Computed values

- BaW2N4 (space group Pmm2, no. 25), treated as non-magnetic: DFT-r2SCAN formation enthalpy -0.64 eV/atom
- TiVB2 (space group Amm2, no. 38): phonons alone in PBEsol, at 300 K 300 K mean free path of conduction electrons 8.5 nm
- Zr9O2N4 (space group P-3c1): DFT-r2SCAN density 6.97 g/cc, energy above the convex hull of competing phases 29 meV per atom, atomization energy per atom 6.90 eV/atom, D(EF) 0.37 per eV per atom
- CdSnI6 (space group R3), (11-26) surface: r2SCAN+rVV10 γ_surf 0.21 J m⁻²